According to HSE, the S_O defect (site 1 of 3) in LaScGeO5 in #15 (with 3.33% sulfur) has a lattice parameter a of 6.852 Å, a lattice parameter b of 9.334 Å, a c-axis lattice parameter of 7.535 Å, an avg. dopant–NN distance (3 neighbors) of 2.482 Å and a ΔV_atom/V_atom of 2.819 %.
According to r²SCAN, HfZr2Pd in P4/mmm has a lattice parameter a of 3.283 Å and a c-axis lattice parameter of 7.584 Å.
At the r²SCAN level, the Re_Ag defect in L12 Pt3Ag in #221 (1-in-8 replacement) shows a lattice parameter a of 3.960 Å, an avg. dopant–NN distance (12 neighbors) of 2.748 Å and a ΔV_atom/V_atom of -0.556 %.
According to r²SCAN, Re3MoO12 in Pmmm has a lattice parameter a of 3.770 Å, a lattice parameter b of 5.335 Å and a c-axis lattice parameter of 10.67 Å.
At the r²SCAN level, the Cu_Ni defect in La2NiPtO6 in #12 (1-in-4 replacement) (remark: not the ground state) shows a lattice parameter a of 9.749 Å, a lattice parameter b of 5.489 Å, a c-axis lattice parameter of 5.647 Å, an avg. dopant–NN distance (6 neighbors) of 2.049 Å and a ΔV_atom/V_atom of 0.321 %.
At the r²SCAN level, the Ba_Sr defect in SrCuW2O8 in #2 (1-in-4 replacement) shows a lattice parameter a of 4.847 Å, a lattice parameter b of 5.871 Å, a c-axis lattice parameter of 6.668 Å, an avg. dopant–NN distance (6 neighbors) of 2.661 Å and a ΔV_atom/V_atom of 1.965 %.
According to r²SCAN, RbAu3Sn in #160 has a lattice parameter a of 7.148 Å, a c-axis lattice parameter of 9.589 Å, a mass density of 9.335 g/cm^3, a mean nearest-neighbour (NN) spacing of 2.836 Å and a Sn–neighbour distance averaged over the 6 closest atoms of 2.740 Å.
At the GGA-PBEsol level, ScCoPtGa in F-43m shows a lattice parameter a of 6.137 Å, a mass density of 10.60 g/cm^3, a mean nearest-neighbour (NN) spacing of 2.657 Å and a minimum nearest-neighbour distance of 2.657 Å.
According to r²SCAN, the Ru_Ir defect in MgMoIr2 in #123 (1-in-16 replacement) has a lattice parameter a of 2.866 Å, a c-axis lattice parameter of 7.251 Å, an avg. dopant–NN distance (12 neighbors) of 2.764 Å and a ΔV_atom/V_atom of -0.012 %.
According to r²SCAN, Zn substituting for Pd in PdCu5 in Cmmm (16.7% Zn) has a lattice parameter a of 3.649 Å, a lattice parameter b of 10.82 Å, a c-axis lattice parameter of 3.653 Å, an avg. dopant–NN distance (12 neighbors) of 2.567 Å and a ΔV_atom/V_atom of -0.443 %.
At the r²SCAN level, Cs3K2AgSb2 in #166 shows a lattice parameter a of 6.268 Å, a c-axis lattice parameter of 29.52 Å, a mass density of 4.108 g/cm^3, a mean nearest-neighbour (NN) spacing of 3.337 Å and a minimum nearest-neighbour distance of 2.695 Å.
At the r²SCAN level, TiHf2NbO8 in #35 shows a lattice parameter a of 6.712 Å, a lattice parameter b of 6.777 Å and a c-axis lattice parameter of 6.289 Å.